DFT results

DFT-HSE06 gives an Al_{i} center in w-aluminum nitride (total magnetization (μB): 1 for q = +2, 0 for q = +1) (remark: one charge is never the lowest (negative U); such values missed their lab check) a 0 K emission peak width (FWHM) for capture of a CBM electron by the +2 charge state of 0.43 eV and a PL band width W(0 K) for hole capture by the +1 state of 0.48 eV.
DFT-r2SCAN gives the (C_{Si}–C_{Si}) defect complex in diamond cubic silicon (total magnetization (μB): 1 for q = -1, 0 for q = -2) (remark: the pair isn't bound at some charges; such values missed their lab check) a PL band width W(0 K) for hole capture by the -2 state of 0.12 eV.
DD-r2SCAN gives the (O_{C}–N_{C}) defect complex in 4H-silicon carbide (hexagonal and quasi-cubic C sites, net spin 1 μB at charge 0 and 0 μB at charge -1, metastable configuration at charge -1) (remark: one charge is never the lowest (negative U); such values missed their lab check) a PL band width W(0 K) for hole capture by the -1 state of 0.47 eV.
DFT-HSE06 gives a Tc_{Si} center in beta-silicon nitride (total magnetization (μB): 1 for q = 0, 0 for q = -1) (remark: such values missed their lab check) a 0 K emission peak width (FWHM) for capture of a CBM electron by the 0 charge state of 0.51 eV and a PL band width W(0 K) for hole capture by the -1 state of 0.51 eV.
DD-r2SCAN gives a P_{O} center in β-gallium(III) oxide (O site with 3 Ga ligands, mean bond length 1.91 Å, net spin moment 0 μB when the charge is +3 and 1 μB when it is +2, metastable geometry at charge +3) (remark: it has rearranged away from the named sites; a lower electronic state was found; one charge is never the lowest (negative U); one vibration describes it poorly; the host also self-traps holes; such values missed their lab check) a PL band width W(0 K) for hole capture by the +2 state of 0.40 eV.